First-principles data

Formula, System, Functional, Remark, "Core-level In 3d5/2 binding energy (from the vacuum level of the adsorbate-free surface, calibrated to one measured line) [eV]"
hydroxylated (111)-oriented slab of bixbyite In₂O₃ with 3.4 bridged OH groups per nm², "surface In atom (bonded to 5 O, and to O of the adsorbate; 1.4 Å below the adsorbate-free surface's top heavy atom; one of 2 alike) beside reacted hexafluoroacetylacetone (enol) (split into C5HF6O2 (on In) and H (on O)), coverage 0.56 per nm²", r²SCAN ΔSCF on r²SCAN+rVV10 geometries, "its lab check passed, but had no case like this; its calibration, in a metal, may not carry over; other products may be lower", 448.55